DFT results

1. Zr3Pd3Bi4 (space group I-43d): r²SCAN mean atoms-in-molecules (AIM) charge on Zr 1.59 e, mean atoms-in-molecules (AIM) charge on Pd -1.10 e, mean atoms-in-molecules (AIM) charge on Bi -0.37 e
2. C5H4O2S3 (space group P21/c): r2SCAN+rVV10 CBM effective mass 3.60 m_0